Calculated properties

* h-BN in P63/mmc, B on N's site next to Be on B's site, at the measured lattice, charge 0, spin 1/2, about Cs symmetry: r2SCAN on HSE06 geometries spin population summed over all B atoms 0.70 electrons, spin population summed over all Be atoms 0.08 electrons, spin population summed over all N atoms 0.21 electrons
* monoclinic HfO2 in P21/c, Nb on Hf's site next to Sc on Hf's site, charge -1, spin 1/2, about C1 symmetry, nucleus: Sc with 7 O at 2.06 to 2.31 Å, part of the defect, 3.85 Å from the atom with the most spin: PBEsol on HSE06 geometries site spin magnetisation (Voronoi-cell integration) 0.007 electrons
* surface reaction CH3CH(CH3)O_ads → CH3CHCH3_ads + O_ads on TiN(100), N/Ti termination: rev-vdW-DF2 (remark: this method missed its lab check) reaction barrier measured from the adsorbed reactant 1.81 eV
* a-InGaZnO4 at a low density of 5.53 g/cm³, O atom (bonded to 1 In, 1 Ga and 2 Zn; 3.92 Å from the defect) at an O vacancy with one H 4.3 Å away (charge +1; as H on metal; the missing O was bonded to 3 Ga and 1 Zn; the metals nearest to the vacant site are Ga at 2.1 Å, Zn at 2.2 Å, Ga at 2.4 Å, Ga at 2.5 Å and Ga at 3.1 Å): r²SCAN (remark: such values missed their lab check; a learned potential made the glass; the structure isn't a minimum in HSE06) ¹⁷O quadrupolar coupling constant C_Q -1.92 MHz, EFG tensor asymmetry 0.87
* otherwise clean GaP(001)-(2×4) with mixed dimers, reaction C2H5* + H* → C2H6(g) (recombinative desorption) at the two atoms of one dimer (Ga-C2H5 and P-H), 2.36 nm² cell: RPBE//r2SCAN+rVV10 (remark: not checked against measurements; the surface rearranged as it relaxed) E(separated products) − E(initial state) -0.30 eV, reaction energy to the bound products, pre-desorption -0.18 eV, ΔE_des (gaseous product) -0.11 eV
* product complex of the gas-phase protolysis Ni(CH2CHCH2)Cp + CH3C(O)OH → Ni(CH3C(O)O)Cp + CH3CHCH2, singlet: ωB97X-D3(BJ) S − S(separated reactants) at 298 K and 1 bar -168.9 J/(mol K), Hirshfeld charge of the first reactant fragment 0.33 e
* hexagonal WC in P-6m2, solute Os atoms, rich limits set by the pure elements or spontaneous vacancies, ignoring other compounds: PBEsol on r2SCAN geometries (remark: not checked against measurements) W-rich equilibrium activation enthalpy of interstitial diffusion, with its most stable site as the zero of energy 11.62 eV, C-rich equilibrium activation enthalpy of interstitial diffusion, with its most stable site as the zero of energy 12.12 eV
* P_Si substitutional defect at the Σ9 (221)/[1-10] symmetric tilt GB in fluorite CoSi2, 2.36 solute atoms per nm²: PBEsol + Landauer transport (remark: the same calculation in r2SCAN missed its lab check on pure metals' clean boundaries; may not be converged) segregation-induced change in GB specific resistance -0.1 fΩ m², AR 1.79 fΩ m², average electron reflection coefficient 59.5 %, areal Landauer conductance 0.3320 ×10¹⁵ S/m²
* 2H-MoSe2 (P63/mmc) substitutionally doped with manganese to 6.7×10²⁰ cm⁻³ (4.17% of the molybdenum sites), bulk layered crystal, periodic array of neutral dopants, at the undoped r2SCAN+rVV10 lattice, a competing form, site symmetry -6m2: r2SCAN+rVV10 (remark: not checked against measurements) energy relative to the preferred form with site symmetry mm2 0.07 eV, average bond length around Mn 2.452 Å, Mn off-center displacement 0.00 Å, magnetic moment per dopant atom 1 μB
* amorphous InGaO_x (In/Ga = 1/1), In atom (bonded to 5 O; 3.34 Å from the defect) at an O vacancy holding two H (charge 0; as two H on metals; the missing O was bonded to 2 In and 1 Ga; nearest metals Ga at 1.7 Å, In at 2.2 Å, In at 2.2 Å, In at 3.6 Å and Ga at 3.7 Å): r²SCAN (remark: such values missed their lab check, which had only other elements; a learned potential made the glass) ¹¹⁵In NMR quadrupolar coupling parameter C_Q 157 MHz, EFG tensor asymmetry 0.75
* hydrogen at the [1-10] tilt Σ11 (332) symmetric coincidence-site-lattice grain boundary in FCC Cu, one solute atom per 1.20 nm²: RPBE (remark: the same calculation in r2SCAN missed its lab check) segregation energy at the most stable site, relative to an interstitial site in bulk Cu (negative = favorable segregation) -0.13 eV
* β-Ga2O3, C_O-Be_Ga associate, charge +1, on the O site with 3 Ga at 1.84 to 1.94 Å and the Ga site with 4 O at 1.84 to 1.87 Å, atom: O with 1 C at 1.28 Å and 1 Ga at 1.97 Å, 1.3 Å from the defect: r²SCAN ground-state partial charge on oxygen from Bader analysis -1.22 e, shift in the QTAIM atomic charge of O from its value in the defect-free crystal 0.08 e
* 4-atom bismuth nucleus on the clean ZrN(100) surface, lowest form found, unreacted with the surface: RPBE (remark: the same calculation in r2SCAN+rVV10 missed its lab check; the program warned about an electronic state) E_(N−1) + E_1 − E_N (adsorbed clusters and isolated adatom) 0.42 eV
* amorphous GaZnO_x (Ga/Zn = 2/1), Zn atom (bonded to 4 O; 3.88 Å from the defect) at an O vacancy with one H 2.5 Å away (charge -1; as H on metal; the missing O was bonded to 2 Ga and 2 Zn; the metals nearest to the vacant site are Zn at 1.6 Å, Ga at 2.1 Å, Ga at 2.2 Å, Zn at 2.4 Å and Ga at 3.6 Å): HSE06 on r2SCAN geometries (remark: such values missed their lab check; a learned potential made the glass; metals trap two of the electrons) ⁶⁷Zn quadrupolar coupling constant C_Q -21.9 MHz
* a shorted capacitor of wurtzite Al0.67Sc0.33N (0001) on Pt(111) and under Au(111), 8 cation planes thick, ordered alloy with zigzag chains of the rarer cation, fcc Pt and fcc Au strained to fit the film, abrupt single-domain model, polarized away from the top interface: TASK on r2SCAN+rVV10 geometries (remark: not checked against measurements) internal electric field along the film normal (positive along the polarization) -1.3 MV/cm
* bond scission N2H4(a) → NH2NH(a) + H(a) on Mo(321) with an ethylbenzene adlayer of 1.2 molecules/nm², 1.67 nm² cell, PhEt: ethylbenzene: harmonic transition-state theory on RPBE//rev-vdW-DF2 decadic logarithm of the forward rate coefficient in s⁻¹ at 200 °C 8.4, decadic logarithm of the forward rate coefficient in s⁻¹ at 300 °C 9.2, decadic logarithm of the forward rate coefficient in s⁻¹ at 400 °C 9.8, log10 of the reverse rate constant in s⁻¹ at 300 °C, per site at unit coverages -1.1
* O vacancy with added OH near the interface of SiO2 on Si(001) (model 2), 0.8 Å into the Si from interface 1: r²SCAN (remark: one site in one model; shallow levels aren't counted; a lower structure may be missing) q for all E_F within the Si band gap 1 e
* clean RuAl(110) surface, ordered monolayer of the sulfonic acid C12H26O3S (R-SO3H → RSO3* + ½ H2, R = dodecyl), 3.19 molecules per nm², 2 per cell: rev-vdW-DF2 (remark: this kind of calculation missed its lab check; r2SCAN+rVV10's magnetism here may be an artefact; such changes were mostly too negative) work function shift ΔΦ on coating -0.87 eV
* Ga on Si's site near the interface of Si3N4 on the polar faces of Al0.25Ga0.75N, 3.7 Å into the amorphous Si3N4 from interface 2, the N face, (000-1), of Al0.25Ga0.75N against Si3N4, at a site bonded to 4 N: HSE (remark: one site in one model) net spin polarization N↑ − N↓ in charge state -1 0.00 μB, length of the shortest bond formed by the Ga atom, with N, charge state -1 1.907 Å, IAO charge of the Ga atom, charge state -1 0.91 e
* luzonite-type AlGa3As4, point defect Si_i, an ordered alloy: DD-RSH-CAM (remark: a charge may not be stable; a lower state may be missing; this method missed its lab check) (0/-2) CTL above the VBM 1.67 eV, (0/-2) CTL below the CBM 0.22 eV
* Si–H bond cleavage in SiH(SiH3)(OH)-H (Si cluster model) by H2O in aqueous solution, 3 further explicit waters, in pure water, associative path: PBE0-D3(BJ)/SMD//B3LYP-D4 (remark: this method missed its lab check) Gibbs free energy barrier at 25 °C (largest rise from the reactants or any preceding minimum) 90.9 kJ mol⁻¹, log10 of the per-bond transition state theory rate in s⁻¹ at 25 °C in pure H2O -3.1
* gaseous TeH(OEt), name: ethoxohydridotellurium: binary-encounter-Bethe (BEB) theory on G0W0 levels//ωB97X-D3(BJ) (remark: not checked against measurements) peak position of the electron-impact ionization cross section 68 eV
* elementary step NH3* → NH2* + H* on PF3-covered Rh(111) with 3.0 preadsorbed PF3 per nm², 1.01 nm² cell: rev-vdW-DF2 (remark: not checked against measurements) reaction energy at infinite separation of the adsorbed species 0.22 eV
* isolated Os adatom on the bare InP(110) surface: HSE06+D3(BJ)//r2SCAN+rVV10 (remark: the same calculation in r2SCAN+rVV10 missed its lab check on metal adatoms; the adatom is metastable, as it's lower once it enters or rearranges the surface) E_b of the adatom relative to the free atom (negative = bound) -3.532 eV
* clean β-Si3N4(0001) surface, F atom (in CF2; bonded to C; one of 2 alike) of reacted CF4 (split into CF2 (on N) and 2 × F (on Si)), coverage 0.67 per nm²: r2SCAN ΔSCF on r2SCAN+rVV10 geometries (remark: its lab check passed, but had no case like this; the surface is metastable, as it has a lower form; other products may be lower) F 1s binding energy (referenced to the vacuum level of the adsorbate-free surface, calibrated to one measured line) 693.62 eV
* bare Si(100), with buckled dimers (p(2×2)), band of the C-C stretch of CH bonded to two C and Hf (mixed with the bend of CH bonded to two C and Hf; the higher in wavenumber of 2 such; 2 modes per cell) at the reacting site after the step HfCp(NMe2)3 → Hf(C5H5)(NMe2)2* + NMe2*, 1.2 nm² cell: rev-vdW-DF2 (remark: the product may have lower forms) mean bond distance of the stretching bonds 1.423 Å
* amorphous GaZnO_x (Ga/Zn = 1/2), O atom (of those within 4 Å) whose 1s level changes most at an O vacancy holding one H (charge -1; with two electrons trapped on metals): r²SCAN (remark: such values missed their lab check; a learned potential made the glass; some sites may ionize in a larger cell; some sites include a lasting rearrangement of the glass; most sites are probably less stable than at charge +1) unsigned ¹⁷O QCC (C_Q), avg. of 23 sites 3.20 MHz, smallest absolute ¹⁷O NQCC (C_Q) of 23 oxygen sites 1.25 MHz, maximum magnitude of the ¹⁷O quadrupolar coupling constant C_Q over 23 sites 5.71 MHz, 1σ width of the distribution of oxygen-17 quadrupolar coupling (C_Q) magnitudes over 23 sites 1.33 MHz, mean abs(C_Q) of ¹⁷O bonded to 1 Ga and 2 Zn (7 sites) 4.45 MHz, mean abs(C_Q) of ¹⁷O bonded to 1 Ga and 3 Zn (6 sites) 2.66 MHz
* HfO2 (polar orthorhombic Pca2₁) doped with Be on 3.12% of the cation sublattice and charge-balanced by vacancies on 1.56% of O sites, (111) film at +2% biaxial strain, one quasi-random Hf31BeO63 cell, uniform polarization reversal through the tetragonal structure: GGA-PBEsol (remark: not checked against measurements; the tetragonal structure is distorted) energy barrier to polarisation reversal, ΔE_b 48.4 meV per formula unit, reaction energy of polarization switching, E_final − E_initial, without dopant rearrangement 13.6 meV per formula unit, spontaneous polarization P_s (half the switched charge along c) 44.4 μC/cm2
* an O vacancy near the interface of Hf0.5Zr0.5O2/SiO2 on Si(001), 4.6 Å into the amorphous Hf0.5Zr0.5O2 from interface 2, the first interface of SiO2 with Hf0.5Zr0.5O2, at a site bonded to 2 Hf + 1 Zr, Fermi level at the VBM of Si, against O2 molecules: HISS (remark: one site in one model; not converged with the cell's size; a lower structure may be missing; not checked against measurements) E_form(q = +2) 3.39 eV
* vapor-phase conversion of RhH(PF3)3 into RhH(NH2)2(PF3)3 via N2H4 oxidative addition: PBE0-D3(BJ)//ωB97X-D3(BJ) (remark: the same calculation in ωB97M-V missed its lab check on transition metals' reaction enthalpies; a species has a lower, rearranged form; a species is a high-lying quintet, not what would really form) enthalpy change of the reaction at 298 K 369.0 kJ mol⁻¹
* 4H-SiC(000-1) surface with every top-layer C capped by one H, after 6.1 H per nm² are exchanged for I, 0.98 nm² cell: r2SCAN+rVV10 (remark: from a provisional projection; on the hexagonally stacked one of this polytype's two terraces) mean ICOHP of the intact C–Si back bonds before modification, for surface C bonded to 1 I of the added atoms -7.27 eV, bond-averaged ICOHP for intact back bonds from surface C with 1 added I to neighboring Si, after modification -7.31 eV
* reaction (CH3)3CNH2* → CH3C(CH2)(CH3)NH2* + H* on Ru(0001) precovered with 0.6 p-cymene per nm², 1.59 nm² cell, cymene: p-cymene: optB88-vdW//rev-vdW-DF2 (remark: the same calculation in rev-vdW-DF2 missed its lab check on clean surfaces' barriers; the clean surface's cell may differ in width) transition-state energy relative to that on the clean surface, both referenced to the gas phase 0.20 eV